[HSE06] Hf on Ga's site with added H near the interface of amorphous Al2O3 on amorphous InGaZnO4, 3.8 Å into the amorphous InGaZnO4 from interface 1 (remark: one site in one model; includes a wider rearrangement of the stack; not checked against measurements): Eb(H) referenced to H interstitial 4.7 Å inside a-InGaZnO4, bound > 0, EF = EV of a-InGaZnO4 = -0.19 eV, binding energy relative to interstitial H 4.7 Å into amorphous InGaZnO4, bound positive, midgap Fermi level of amorphous InGaZnO4 = -0.19 eV, binding energy of H relative to interstitial H at 4.7 Å into the amorphous InGaZnO4, positive for bound, EF at the a-InGaZnO4 CBM = -0.19 eV